DFT results

Li4MgReO6 [C2] was studied in r2SCAN, where its volume equals 8.9 Å³ per atom.

Within r2SCAN+U, cobalt(III) phosphate [Pc] is found to have a nearest neighbours (P–O) of 1.52 Å and a nearest neighbours (Co–O) of 1.83 Å.

Rb2ZnH4 [Pnma] was studied in r2SCAN, where its gap slope with pressure equals 92.4 meV/GPa, its computed gap slope with log volume equals -1.57 eV, its computed least direct gap slope with log volume equals -0.70 eV and its hydrostatic bulk modulus equals 17.0 GPa.

Within r2SCAN, ZrPd3 [Pm-3m] is found to have an interband ε2 (3 eV) of 18 and an interband ε2 (5 eV) of 7.8.

In experiments on BeSe (F-43m), the bulk modulus is 92.2 GPa. BeSe [P-3m1] was studied in r2SCAN+rVV10, where its bulk modulus equals 36 GPa.

SrCoSb2 [P21/m] was studied in r2SCAN+rVV10, where its plasma frequency equals 2.30 eV, its rms Fermi velocity equals 3.83 ×10⁵ m/s, its resistivity times mean free path equals 39.1 ×10⁻¹⁶ Ω m², its lowest plasma frequency equals 1.06 eV, its highest plasma frequency equals 3.55 eV and its resistivity times mean free path along best axis equals 17.2 ×10⁻¹⁶ Ω m².

RbYTe2O8 [C2/c] was studied in r2SCAN+SOC, where its valence spin splitting equals 0.00 meV, its valence spin splitting coefficient α equals 0.00 eV Å, its conduction spin splitting equals 0.00 meV and its conduction spin splitting coefficient α equals 0.00 eV Å.

Within r2SCAN+rVV10, SbAsTe3 [Pnma] is found to have a bulk modulus of 26 GPa.

Within r2SCAN, Hf3CuZn2 [P4/mmm] is found to have a magnetisation of 0.081 T and a spin polarisation at Fermi level of -41 %.

Mg2GaNbN4 [Pmn2_1] was studied in r2SCAN, where its electron density of states mass equals 1.9 m_e, its effective density of conduction states at 300 K equals 6.8e+19 per cm³, its distance to the next conduction band equals 0.42 eV, its hole mass equals 2.2 m_e, its hole density of states mass equals 3.3 m_e and its effective density of valence states at 300 K equals 1.5e+20 per cm³.

Within r2SCAN, Sr3Pd2Ag3 [Cmcm] is found to have a width of hyperbolic range of 0.00 eV and a mean interband ε2 from 800 to 2500 nm of 28.

La8RuIrPd2 [P2/m] was studied in r2SCAN, where its states at Fermi level with spin-orbit coupling equals 0.83 per eV per atom.

Fe6Ge2B [P-62m] was studied in r2SCAN, where its reflectance (450 nm) equals 53 %, its reflectance (550 nm) equals 59 %, its reflectance (633 nm) equals 60 % and its reflectance (650 nm) equals 60 %.

Within r2SCAN, Sc3Au4In [P4/mmm] is found to have a states at Fermi level with spin-orbit coupling of 0.50 per eV per atom.

Within r2SCAN+rVV10, RhI2Br [C2/m] is found to have an energy of formation of -0.42 eV per atom.

Within r2SCAN, Sr2RhPt3As4 [P-4m2] is found to have an energy of formation of -0.84 eV per atom.